First-principles data

alpha-quartz O$_2$Si [P3$_2$21], C dopant on an O site paired with a B dopant on a Si site, charge +1, atom: B with 2 O at 1.33 to 1.34 Å and 1 C at 1.59 Å, part of the defect / HSE06 ΔSCF on r²SCAN geometries (remark: such values missed their lab check, which had only other elements) / B 1s BE shift referenced to the boron-on-silicon defect with charge -1 1.93 eV
(0001) face of AlN with three quarters of its outermost aluminum atoms bound to NH$_2$ and the remainder to NH$_3$, B atom (bonded to 3 Cl, and to N of the surface) of intact adsorbed BCl3, at a coverage of 1.00/nm² / HSE06 ΔSCF on r²SCAN+rVV10 geometries (remark: not checked against measurements; the slab has an unscreened polarization field) / B 1s binding energy shift relative to B bonded to 3 Cl in gas-phase BCl$_3$ -3.53 eV
fluorine-passivated Si(100)-2×1 surface with a single F on every dimer atom, B atom (in BCl2; bonded to 2 Cl, and to F of the surface) of reacted BCl3 (split into BCl2F (with F from the slab, with no bond to the surface) and Cl (on Si)), at a coverage of 0.85/nm² / HSE06 ΔSCF on r²SCAN+rVV10 geometries (remark: not checked against measurements; other products may be lower; less sure, as electrons probably drifted into a level that the hole pulls down) / B 1s binding energy shift relative to B bonded to 3 Cl in gas-phase BCl$_3$ -0.05 eV
c-BN, B vacancy, charge -3, atom: B with 4 N at 1.46 to 1.62 Å, 2.5 Å from the defect / HSE06 ΔSCF on r²SCAN geometries (remark: such values missed their lab check, which had only other elements) / B 1s binding energy shift with respect to the pristine bulk -2.31 eV
Ir(111) (clean surface), B atom (in BCl2; bonded to 2 Cl, and to 2 Ir of the surface) of the adsorbed product of the step BCl3 → BCl2* + Cl*, at a coverage of 0.98/nm² / PBEsol ΔSCF on r²SCAN+rVV10 geometries (remark: not checked against measurements; the product may have lower forms) / B 1s CLS relative to B coordinated to 3 Cl in an isolated BCl$_3$ molecule, with the pre-adsorption surface work function added -4.12 eV
alpha-GaN, N vacancy paired with a B dopant on a Ga site, charge +1, atom: B with 3 N at 1.53 Å, part of the defect / PBEsol ΔSCF on r²SCAN geometries (remark: such values missed their lab check, which had only other elements) / B 1s BE shift referenced to the boron-on-gallium defect with charge 0 0.26 eV
uncovered (111) face of CoSi$_2$ with a terminal silicon–cobalt–silicon trilayer, B atom (bonded to 3 Cl, and to Co of the surface) of intact adsorbed BCl3, at a coverage of 0.91/nm² / RPBE ΔSCF on r²SCAN+rVV10 geometries (remark: not checked against measurements; at best metastable, as a reacted form is lower) / B 1s CLS relative to B coordinated to 3 Cl in an isolated BCl$_3$ molecule, with the pre-adsorption surface work function added -2.82 eV
zinc-blende AsB, H in an interstitial position, charge -1, atom: B with 1 H at 1.20 Å and 3 As at 2.02 Å, 1.2 Å from the defect / r²SCAN ΔSCF (remark: such values missed their lab check, which had only other elements) / B 1s binding energy shift with respect to the pristine bulk -1.30 eV / B 1s initial-state CLS vs. defect-free bulk -1.42 eV / final-state term of the B 1s CLS (referenced to the defect-free bulk) 0.12 eV
bare Ge(100), with buckled dimers (p(2×2)), B atom (in BCl2; bonded to 2 Cl, and to Ge of the surface) of reacted BCl3 (split into BCl2 (on Ge) and Cl (on Ge)), coverage 0.78 per nm² / HSE06 ΔSCF on r²SCAN+rVV10 geometries (remark: not checked against measurements; other products may be lower; less sure, as electrons probably drifted into a level that the hole pulls down) / B 1s binding energy shift relative to B bonded to 3 Cl in gas-phase BCl$_3$ -4.00 eV
hydroxylated monoclinic HfO$_2$($\bar{1}$11) surface (2.3 terminal OH/nm², 2.3 bridging OH/nm²), B atom (in B2H6; bonded to 3 H, and to O of the surface) of reacted B2H6 (rearranged), at a coverage of 0.76/nm² / HSE06 ΔSCF on r²SCAN+rVV10 geometries (remark: not checked against measurements; other products may be lower) / B 1s core-level shift (CLS) from the line of B with bonds to 4 H and to B in gas-phase B$_2$H$_6$ -1.13 eV
h-BN on monolayer MoS2, B atom (bonded to 3 N at 1.44 Å; 5.1 Å into the h-BN from the interface) in a stack / PBEsol ΔSCF on HSE06+D3(BJ) geometries (remark: atoms' shifts narrowly missed their lab check; one small model of the interface) / core-level B 1s binding-energy shift (relative to the mean line inside the h-BN) 0.00 eV / initial-state part of the B 1s shift (relative to the mean line inside the h-BN) 0.00 eV / final-state (screening) part of the B 1s shift (relative to the mean line inside the h-BN) 0.00 eV
(0001) face of beta-Si$_3$N$_4$ bearing 6.0 NH$_2$ and 6.0 NH species per square nanometre, B atom (bonded to 3 H, and to N of the surface) of intact adsorbed BH3, at a coverage of 0.67/nm² / PBEsol ΔSCF on r²SCAN+rVV10 geometries (remark: not checked against measurements) / B 1s binding energy shift relative to B bonded to 3 H in gas-phase BH$_3$ -5.99 eV
hydroxyl-covered monoclinic ZrO$_2$($\bar{1}$11) with a bridging OH density of 4.5 × 10¹⁴ cm⁻², B atom (in B2H6; bonded to 4 H, and to Zr of the surface) of reacted B2H6 (rearranged), at a coverage of 0.75/nm² / HSE06 ΔSCF on r²SCAN+rVV10 geometries (remark: not checked against measurements; other products may be lower) / B 1s core-level shift (CLS) from the line of B with bonds to 4 H and to B in gas-phase B$_2$H$_6$ -3.37 eV
4H-SiC [P63mc], B on Si's site next to F on C's site, 4H polytype, charge +2, on the Si site with 4 C at 1.88 to 1.89 Å and the C site with 4 Si at 1.88 to 1.90 Å, atom: B with 3 C at 1.63 to 1.64 Å, part of the defect / HSE06 ΔSCF on r²SCAN geometries (remark: such values missed their lab check, which had only other elements) / B 1s BE shift referenced to the boron-on-silicon defect with charge -1 1.69 eV
(0001)-oriented α-Al$_2$O$_3$ with its surface hydroxylated to 15.3 bridging OH per nm², B atom (bonded to 3 H, and to O of the surface) of intact adsorbed BH3, at a coverage of 0.73/nm² / HSE06 ΔSCF on r²SCAN+rVV10 geometries (remark: not checked against measurements) / B 1s binding energy shift relative to B bonded to 3 H in gas-phase BH$_3$ -4.60 eV
N$_2$OSi$_2$ [Cmc2$_1$], O on the N site paired with a B dopant on a Si site, charge 0, atom: B with 1 O at 1.38 Å and 2 N at 1.47 to 1.50 Å, part of the defect / PBEsol ΔSCF on r²SCAN geometries (remark: such values missed their lab check, which had only other elements) / B 1s BE shift referenced to the boron-on-silicon defect with charge -1 1.03 eV
Ru(0001) (clean surface), B atom (in BCl2; bonded to 2 Cl, and to 3 Ru of the surface) of reacted BCl3 (split into BCl2 (on Ru) and Cl (on Ru)), at a coverage of 0.99/nm² / RPBE ΔSCF on r²SCAN+rVV10 geometries (remark: not checked against measurements; other products may be lower) / B 1s CLS relative to B coordinated to 3 Cl in an isolated BCl$_3$ molecule, with the pre-adsorption surface work function added -4.75 eV
bare amorphous InGaZnO4, B atom (bonded to 3 Cl, and to O of the surface) of intact adsorbed BCl3, coverage 0.86 per nm² / HSE06 ΔSCF on r²SCAN+rVV10 geometries (remark: not checked against measurements; one small patch, and a learned potential made the glass; partly dissociated, with a bond stretched by over 18%; at best metastable, as a reacted form is lower) / B 1s binding energy shift relative to B bonded to 3 Cl in gas-phase BCl$_3$ -0.98 eV
clean (100)-oriented MgO surface, B atom (bonded to 3 Cl, and to O of the surface) of intact adsorbed BCl3, at a coverage of 0.71/nm² / HSE06 ΔSCF on r²SCAN+rVV10 geometries (remark: not checked against measurements; a bond of the surface opens) / B 1s binding energy shift relative to B bonded to 3 Cl in gas-phase BCl$_3$ -2.70 eV
clean (001)-oriented C54 TiSi$_2$ surface, B atom (bonded to 3 F, and to Si of the surface) of intact adsorbed BF3, at a coverage of 0.64/nm² / PBEsol ΔSCF on r²SCAN+rVV10 geometries (remark: not checked against measurements; the thin slab distorts; the surface is metastable, as it has a lower form) / B 1s CLS relative to B coordinated to 3 F in an isolated BF$_3$ molecule, with the pre-adsorption surface work function added -6.33 eV
Cu(111) (clean surface), B atom (bonded to 3 H, and to 3 Cu of the surface) of intact adsorbed BH3, at a coverage of 1.14/nm² / RPBE ΔSCF on r²SCAN+rVV10 geometries (remark: not checked against measurements) / B 1s CLS relative to B coordinated to 3 H in an isolated BH$_3$ molecule, with the pre-adsorption surface work function added -5.40 eV
bare NiSi(010), in the setting Pnma, whose b is the shortest axis, B atom (bonded to 3 Cl, and to Si of the surface) of intact adsorbed BCl3, coverage 0.89 per nm² / RPBE ΔSCF on r²SCAN+rVV10 geometries (remark: not checked against measurements; the thin slab distorts; the surface is metastable, as it has a lower form; at best metastable, as a reacted form is lower) / B 1s CLS relative to B coordinated to 3 Cl in an isolated BCl$_3$ molecule, with the pre-adsorption surface work function added -3.91 eV
TiN(111) covered by 2/3 ML O + 1/3 ML OH, both on the N sites that continue the bulk lattice, B atom (bonded to 3 F, and to O of the surface) of intact adsorbed BF3, at a coverage of 1.08/nm² / RPBE ΔSCF on r²SCAN+rVV10 geometries (remark: not checked against measurements; an idealized termination) / B 1s CLS relative to B coordinated to 3 F in an isolated BF$_3$ molecule, with the pre-adsorption surface work function added -5.25 eV
zinc-blende AsGa, Ga vacancy paired with a B dopant on a Ga site, charge -3, atom: B with 4 As at 2.13 to 2.19 Å, part of the defect / PBEsol ΔSCF on r²SCAN geometries (remark: such values missed their lab check, which had only other elements; one k-point can split like atoms by about 0.3 eV) / B 1s BE shift referenced to the boron-on-gallium defect with charge 0 -0.86 eV
clean (110)-oriented RuAl surface, B atom (bonded to 3 F, and to 2 Ru of the surface) of intact adsorbed BF3, at a coverage of 1.00/nm² / RPBE ΔSCF on r²SCAN+rVV10 geometries (remark: not checked against measurements) / B 1s CLS relative to B coordinated to 3 F in an isolated BF$_3$ molecule, with the pre-adsorption surface work function added -5.22 eV